DFT results

amorphous HfO2 film surface with an areal OH density of 6.7/nm², reaction Hf(NEtMe)4 → HfC12H32N4(H)* (in which the surface's O-H bond parts, with what it took from the surface in brackets; Hf(NEtMe)4 = tetrakis(ethylmethylamido)hafnium) at a full inhibitor layer of butanethiol (bound by BuSH + OH* → C4H9S* + H2O; 3.3 per nm²), less one molecule per cell,, 1.19 nm² cell by ωB97M-V//r2SCAN+rVV10 (remark: not checked against measurements; from a constrained structure, not a true saddle; one patch of a glass that a learned potential made) => E_TS relative to the separated reactants -1.17 eV, E_a from the adsorbed state 0.14 eV, ΔE_TS, inhibited minus uninhibited surface, each at its best site 0.48 eV
oxygen vacancy near the a-SiO2/a-InGaZnO4 interface (model 2), 5.5 Å into the amorphous InGaZnO4 from interface 2, at a site bonded to 3 Ga + 1 In by r2SCAN (remark: one site in one model; one charge is only metastable; not converged with the cell's size; a lower structure may be missing; the same calculation in HSE06 missed its lab check) => thermodynamic transition level ε(+2/+1) relative to the valence band maximum of amorphous InGaZnO4 2.93 eV
4H-silicon carbide (space group P63mc, #186), N-vacancy pair (N_{C}–V_{Si}), 4H polytype, charge -1, spin 1, on the hexagonal site of C and the quasi-cubic site of Si, about Cs symmetry, nucleus: C with 4 Si at 1.87 to 1.90 Å, 2.95 Å from the atom with the most spin, mean of 2 alike by r2SCAN on HSE06 geometries => ∫(ρ↑ − ρ↓) dV over the atom's Voronoi cell 0.046 electrons
atomic H adsorbed on amorphous SiO2 with 2.1 OSiMe3 and 2.1 OH per nm², coverage 0.69 per nm², reacted: CH4 (with CH3 from the surface, unbound) by r2SCAN+rVV10 (remark: not checked against measurements; one small patch, and a learned potential made the glass; the surface is metastable, as it has a lower form; other products may be lower) => reactive adsorption energy relative to the gas-phase molecule (negative = exothermic) -0.89 eV